r2SCAN with spin–orbit coupling + Boltzmann transport with a constant mean free path run on Nb2CS MAX phase [P63/mmc], r2SCAN structure (remark: the same calculation in r2SCAN missed its lab check; so anisotropic that a polycrystal's value can lie far from the mean) finished: Hall carrier density at 295 K from the absolute value of the average Hall coefficient = 12.7 ×10²² cm⁻³, ratio of Hall mobility to mean free path (in nm) at 295 K = 0.414 cm²/Vs
harmonic transition-state theory on optB88-vdW//rev-vdW-DF2 run on Langmuir–Hinshelwood step cyclo[C(CC)CHCHCHCHCH](a) + O(a) → cyclo[C(CC)CCHCHCHCH](a) + OH(a) over Ru(10-15) (remark: the same calculation in rev-vdW-DF2 missed its lab check on barriers) finished: log10 k_fwd (s⁻¹ per site, unit coverages) at 200 °C = -1.8, log10 k_fwd (s⁻¹ per site, unit coverages) at 300 °C = 0.8, log10 k_fwd (s⁻¹ per site, unit coverages) at 400 °C = 2.6, log10 of the site-normalized backward rate constant in s⁻¹ at unit coverages, 300 °C = 4.3
r2SCAN+rVV10//rev-vdW-DF2 run on reaction Ru(chd)(CO)3(g) + 6 Al(C2H5)3(g) → RuAl6(s) + C6H6(g) + 9 C2H4(g) + 9 C2H6(g) + 3 CO(g) + H2(g), chd: 1,3-cyclohexadiene (remark: this method missed its lab check, putting depositions too far uphill) finished: reaction energy without zero-point or thermal corrections = 2.00 eV, Gibbs reaction energy at 200 °C, all gases at 1 bar each = -8.34 eV, Gibbs reaction energy at 300 °C, all gases at 1 bar each = -10.32 eV, Gibbs reaction energy at 400 °C, all gases at 1 bar each = -12.25 eV
PBEsol run on Cu [Fm-3m], kink in the B step (close-packed, with a triangular microfacet) on the (111) surface, unreconstructed, from the vicinal (13 15 7) surface with kinks 8.8 Å apart and terraces 7.3 Å wide, mean over the Cu atoms with 9 neighbours within 3.03 Å finished: outward displacement from the bulk position normal to the vicinal surface = -0.02 Å, mean bond strain with respect to the bulk crystal = -0.7 %, occupied d-band center relative to the Fermi level = -2.58 eV